Crystal; Symmetry; Method; Result; experimental value
Al2BaGeS6; P1; r2SCANh; ΔHf -1.36 eV per atom; -
Fe2N; P-1; r2SCAN meta-GGA; magnetic moment per atom 1.05 μB/atom; Fe2N (ζ, Pbcn): saturation moment per atom 0.033 μB
C3O3N3Cl3; C2/c; HSE06+D3; volume per atom 16.1 Å³/atom; -
Th5Bi2S13; R-3m; r2SCAN+rVV10; volume per atom 29.0 Å³/atom; -
SnMg3Li2Te2; R-3m; HSE06 hybrid DFT; calculated smallest valence-to-conduction band separation at the same k-point 1.03 eV; -
CuBa2O2Cl; R-3m; r2SCAN+rVV10; magnetic moment per atom 0.00 μB/atom; -
HgSi2S5; P-4; GGA-PBE; volume per atom 48.1 Å³/atom; -
BiSrO2Br; I4mm; HSE06 hybrid DFT; calculated Eg 2.99 eV; -